CH3N(a) → CH2N(a) + H(a) step on the C49-TiSi2(021) slab terminated by Si (bulk cell with a < c < b); rev-vdW-DF2 (remark: this method missed its lab check); forward activation barrier from the adsorbed reactant 0.92 eV
ruthenium (Ru) (space group P63/mmc), impurity-diffusion jump of one palladium atom into a neighboring ruthenium vacancy, 2.7 Å hop along (1, 1, 0) in fractional coordinates; PBEsol + a wind-force scattering model (remark: the same calculation in r2SCAN missed its lab check; its sign is often wrong in transition metals); wind effective charge–resistivity product K for current along the hop direction (negative if the atom is pushed with the electrons) -34 μΩ·cm
Hf(OEt)4 adsorbed on amorphous SiO2 with 2.1 OSiMe3 and 2.1 OH per nm², non-dissociative adsorption, θ = 0.69 nm⁻²; ωB97M-V//r2SCAN+rVV10 (remark: not checked against measurements; one small patch, and a learned potential made the glass; counts from the monomer, though the vapour can be largely dimers; the surface is metastable, as it has a lower form); adsorption energy (negative if bound) -1.51 eV
Si (space group Fd-3m), in shear on (111) along [1-10], other stresses relaxed; r2SCAN (remark: not checked against measurements); γ_eng at τ_peak 28 %
ZnInGaO4 (space group R3m), Al on In's site, ordered model, neutral, 1e20 defects/cm³, averaged over directions; PBEsol (partly with r2SCAN force constants) + T-matrix and Boltzmann transport (remark: the same calculation in r2SCAN missed its lab check; the real, disordered material conducts heat much less well); κ_lat(200 K) 36.0 W/(m K); κ_lat(400 K) 15.3 W/(m K); κ_lat(600 K) 9.63 W/(m K)
gas-phase dissociation HfCl3(NMe2) → HfCl3 + NMe2; B2GP-PLYP-D3(BJ)//ωB97X-D3(BJ) (remark: not checked against measurements); BDE at 0 K 4.33 eV
reaction Ir(CH2CHCH2)3(g) + 9 (CH3)2NNH2(g) → Ir(s) + 9 CH3NCH2(g) + 9 HCN(g) + 33/2 H2(g); ωB97M-V with measured sublimation enthalpies (remark: this method missed its lab check); ΔH(298 K) of reaction 11.36 eV
an O vacancy near the interface of Al2O3 on GaN(0001), 4.8 Å into the amorphous Al2O3 from interface 1, the Ga face, (0001), of GaN against Al2O3, total charge +1, reaction: H in the O vacancy → the vacancy + H on a nearby anion; r2SCAN (remark: one path at one site in one model; not checked against measurements); ΔE‡ (forward) 2.05 eV; reverse reaction barrier 1.12 eV; reaction energy (negative = exothermic) 0.94 eV
gas-phase dissociation GeMe3(NH2) → GeMe2(NH2) + CH3; CCSD(T)//ωB97X-D3(BJ) (remark: not checked against measurements); BDE at 0 K 3.38 eV
Ti_4 cluster adsorbed on Mo(110), putative global minimum, unreacted with the surface; RPBE (remark: the same calculation in r2SCAN+rVV10 missed its lab check); energy per atom to break the cluster up completely into isolated adatoms on the surface 0.34 eV; single-atom removal energy, referenced to an isolated adatom on the surface 0.62 eV; ΔE per atom relative to bulk metal -0.21 eV; E_b/n relative to isolated gas-phase atoms (positive = bound) 5.02 eV; reaction energy for dissociation into adsorbed fragments of 2 and 2 atoms 0.81 eV
4H-SiC (space group P63mc), interstitial C next to interstitial O, in its lowest form at each charge; HSE06 (remark: not checked against measurements); Ω_rel for q = +1 with E_F at the valence-band maximum 18.3 Å³; V_rel (q = +1, E_F = CBM) 18.7 Å³; slope of defect formation energy vs. (001) biaxial tensile strain, charge state +1, Fermi level at VBM -285 meV/%; minimum ∂E_form/∂ε over orientations, uniaxial tension along [100] with lateral relaxation, charge state +1, Fermi level at E_v -161 meV/%; formation energy change per unit tensile strain under [100] uniaxial stress, highest value over orientations, q = +1, E_F at the valence band maximum -17 meV/%
third transition state in the aqueous cleavage of the Si-O bond of SiF3-OAs(OH)2 (a cluster model of arsenic-doped oxide) by acid hydrolysis with H3O⁺, 3 further explicit waters, etchant at 1 mol/L, associative path; at this point: H transfer; B3LYP-D4/C-PCM; distance between the central Si and the leaving O 1.785 Å; unsigned wavenumber of the imaginary mode 394 1/cm
gas-phase ion-pair formation e⁻ + LiMe → Li⁺ + CH3⁻ + e⁻; B2GP-PLYP-D3(BJ)//ωB97X-D3(BJ) (remark: not checked against measurements); thermochemical threshold at 0 K 7.43 eV
gaseous SiMe(OEt), name: ethoxo(methyl)silicon; B2GP-PLYP-D3(BJ)//ωB97X-D3(BJ) (remark: not checked against measurements; more diffuse functions might bind the anion more; the ion is at best metastable); AEA 0.05 eV; VDE (anion) 0.18 eV
β-Si3N4(0001) substrate with reactive-site densities of 6.0 NH2/nm² and 6.0 NH/nm², reaction N-TaCl4* + NH3 → N-TaCl3(NH2)* + HCl (co-reactant's ligand exchange; following N-H* + TaCl5 → N-TaCl4* + HCl; the grafted Ta is bonded to one N of the surface; one surface proton has also moved), surface supercell of 1.50 nm²; RPBE//r2SCAN+rVV10 (remark: r2SCAN+rVV10 missed its lab check on barriers; other bonds change too; the saddle may be that of another motion); overall energy barrier including desorption (largest rise from any state to a later one) 1.28 eV
gas-phase dissociative electron attachment e⁻ + ZrCpF3 → ZrCpF2 + F⁻; PBE0-D3(BJ)//ωB97X-D3(BJ) (remark: not checked against measurements); thermochemical threshold at 0 K 3.07 eV
gaseous Mo(MeCp)⁺, triplet, cation of: (methylcyclopentadienyl)molybdenum; ωB97X-D3(BJ); Hirshfeld charge on Mo 0.76 e; q_Hirshfeld(MeCp) 0.24 e; Mo Hirshfeld spin population 1.85; Hirshfeld spin population of the methylcyclopentadienyl group 0.15
zinc-blende ZnSe, O_{i}; r2SCAN with HSE06 band edges (remark: a lower state may be missing; the host's gap may be too narrow); (0/2−) level relative to the valence band maximum 1.56 eV; (0/2−) level's depth below the conduction band minimum 0.86 eV
gas-phase protolysis Ti(N(CH3)2)4 + HCOOH → Ti(N(CH3)2)3(HCOO) + HN(CH3)2; ωB97X-D3(BJ); r_Ti–O (new bond in product 1) 2.14 Å; Mayer bond index for the Ti-O bond formed in the first product 0.92; Hirshfeld atomic charge of titanium in product 1 0.50 e; d(H–N) of the new bond in the second product 1.01 Å; MBO(H–N) for the new bond in the second product 0.98
3R-MoS2 (space group R3m), interstitial Cl; r2SCAN+rVV10 with HSE06 band edges (remark: a lower state may be missing); zero-phonon line energy E_ZPL for capture of an electron by the defect with charge 0 0.85 eV; Franck–Condon shift for electron capture at charge 0 0.82 eV
interstitial O near the a-Al2O3/a-InGaZnO4 interface, 5.3 Å into the amorphous InGaZnO4 from interface 2, bonded to 1 Ga + 1 O + 1 Zn at charge +2, bonded to 1 Ga + 2 In at charge -2; HSE06 (remark: one site in one model); total spin moment in charge state 0 0.00 Bohr magnetons; O–O bond length, the shortest bond of the O atom, in charge state 0 1.446 Å; intrinsic atomic orbital charge, O atom, q = 0 -0.45 e
bare Cu(111), reaction Ru(EtCp)2 → Ru(EtCp)* + EtCp* (Ru(EtCp)2 = bis(ethylcyclopentadienyl)ruthenium) at a full inhibitor layer of pyridine (bound by pyridine → C5H4N* + ½ H2; 4.7 per nm²), 1.48 nm² cell, gas at 10 Pa; transition-state theory on optB88-vdW//r2SCAN+rVV10 (remark: not checked against measurements; a surface atom is drawn up, over an unknown barrier; from a constrained structure, not a true saddle; with estimated vibrations); base-10 logarithm of the unimolecular rate constant from the adsorbed state in s⁻¹ at 250 °C -23.0
the gas-phase dissociation TaClBr2⁺ → TaClBr⁺ + Br; ωB97M-V//ωB97X-D3(BJ) (remark: not checked against measurements); 0 K dissociation energy 4.29 eV
corundum (alumina), Sb_{Al}, charge +2, atom: Al with 6 O at 1.80 to 2.10 Å, 2.8 Å from the defect; PBEsol ΔSCF on r2SCAN geometries (remark: such values missed their lab check, which had only other elements); Al 2p BE shift vs. pristine crystal 1.16 eV